formula, symmetry, method, remark, ΔH_mix relative to Ag4SnSb (P4mm) and Au4SnSb (P4mm) [meV atom⁻¹]
Ag2Au2SnSb, #99, HISS, doubtful: the cell and its end members may not have kept one structure, -48.08